First-principles data

Task: estimate the HSE06@PBE result for a (10-10) film of AlAs (about 14 Å thick, with P for the outermost As).
Answer: calculated minimum direct band gap 2.459 eV

Q: What does HSE06@PBE give for ZnWO4 [C2/c]?
A: The calculated minimum direct band gap is 5.322 eV.